HISS predicts that ZrMn6GaPb5 [P-6m2] (on the lattice of ZrMn6GaGe5) has a theoretical bandgap energy of 0.00 eV.

MVS predicts that tetragonal Pb2ZnGe2O7 [P-42_1m] (at a pressure of 3 GPa) has a theoretical bandgap energy of 2.47 eV.